Within PBEsol ΔSCF on r2SCAN+rVV10 geometries, a Si atom (in a molecule with no bond to the surface; bonded to 2 H and 2 N) of intact adsorbed SiH2(NEt2)2 on silanol-terminated SiO2 (α-cristobalite, (101) face) with 4.9 single ≡Si–OH sites per nm² (adsorption density 0.61 nm⁻²) (remark: not checked against measurements) is found to have a core-level Si 2p3/2 binding-energy shift (relative to Si bonded to 2 H and 2 N in gaseous SiH2(NEt2)2) of 0.44 eV.